Computed values

crystal	space group	theory	V/N [Å^3/atom]
Au2InSb	Pmma	BEEF-vdW	25
NbLu2LaO7	Cmcm	DFT-HSE06	13
normal spinel Mg2SnO4	Fd-3m	DFT-HSE06	11
PtAlO4	Pmmm	DFT-PBEsol	10
MgZn2S3	Cmc21	DFT-r2SCAN	21
Hf3Ba2O8	C2/m	DFT-r2SCAN	16
Sr4As3PF4	Cm	DFT-r2SCAN	20
GaAl3In2Te5Se	Cm	rev-vdW-DF2	32
Ni2IrTiGe2	P4mm	DFT-r2SCAN	14
CsMg4As3	P4/mmm	TM	26
Ni5CuAg2Ru4	Cm	PET-OMat-S (machine-learned potential)	13
GaInCo4Fe2	P4/mmm	PET-OMat-S (machine-learned potential)	12
Al3Ga2As3Sb2	I-4m2	DFT-r2SCAN	25
Cs2PtF4Br2	I4/mmm	DFT-r2SCAN	24
CaSrBa2O4	P4/mmm	DFT-PBEsol	18
GaAlCuTi6	P-6	DFT-HSE06	16